Calculated properties

According to DFT (r2SCAN), NaLi2AgI4 (space group I-42m) (-4.5% uniaxial strain along [110]) has an avg. transverse strain ε_T of 1.645 %. According to DFT (r2SCAN), Zn2SrF6 (space group P-31m, trigonal) (-1% strain applied along the [1-100] axis) has an avg. transverse strain ε_T of 0.410 %. According to DFT (r2SCAN), α-Ga2O3 (space group R-3c) (+3% uniaxial strain along [1-100]) has an avg. transverse strain ε_T of -0.890 %. According to DFT (r2SCAN), hexagonal La2O3 (space group P-3m1) (+0.75% uniaxial strain along [1-100]) has an avg. transverse strain ε_T of -0.315 %. According to hybrid DFT (HSE06), AgCs5Cl4 (space group I4/mmm, tetragonal) (-0.8% strain applied along the [001] axis) has an avg. transverse strain ε_T of 0.104 %. At the hybrid DFT (HSE06) level, PbAlO3 (space group P-31m, trigonal) (+0.5% strain applied along the [11-20] axis) shows an avg. transverse strain ε_T of -0.145 %. According to DFT (r2SCAN), CoSn2 (space group I4/mcm) (+3% uniaxial strain along [110]) has an avg. transverse strain ε_T of -0.645 %. At the DFT (r2SCAN) level, Si5C (space group P-6m2) (-2% uniaxial strain along [1-100]) shows an avg. transverse strain ε_T of 0.426 %. According to DFT (r2SCAN), 2H delafossite AlAgO2 (+1% strain applied along the [0001] axis) has an avg. transverse strain ε_T of -0.155 %. At the DFT (r2SCAN) level, GeSi5 (space group I-4m2, tetragonal) (-2.4% strain applied along the [001] axis) shows an avg. transverse strain ε_T of 0.668 %. At the DFT (r2SCAN) level, AlPtSr2 (space group R3m, rhombohedral) (+1% strain applied along the [11-20] axis) shows an avg. transverse strain ε_T of -0.366 %. At the DFT (r2SCAN) level, hexagonal GaP (-0.8% strain applied along the [11-20] axis) shows an avg. transverse strain ε_T of 0.164 %. At the hybrid DFT (HSE06) level, tetragonal WCaO4 (+3% strain applied along the [001] axis) shows an avg. transverse strain ε_T of -0.633 %. According to DFT (r2SCAN), In2GaAl2N5 (space group R3m) (+2% uniaxial strain along [1-100]) has an avg. transverse strain ε_T of -0.508 %. At the DFT (r2SCAN) level, AlNi2Mg (space group P4/mmm, tetragonal) (+1.5% strain applied along the [110] axis) shows an avg. transverse strain ε_T of -0.429 %. According to r2SCAN+D3(BJ), rhombohedral As2Te3 (-3% strain applied along the [0001] axis) has an avg. transverse strain ε_T of 0.625 %.